Computed values

vdW-DF gives tetragonal ordered Cs₀.₅Rb₁.₅S (P4̄m2, no. 115) a volume of 43.0 Å³ per atom.

r2SCAN meta-GGA gives cubic titanium trialuminide a volume of 15.5 Å³ per atom.

HSE06 hybrid DFT predicts that tetragonal Pd₃Al intermetallic (I4/mcm, no. 140) has a volume of 14.6 Å³ per atom.

r2SCAN+SOC gives rhombohedral SrCu₄Ag intermetallic (R3m, no. 160) a volume of 17.0 Å³ per atom.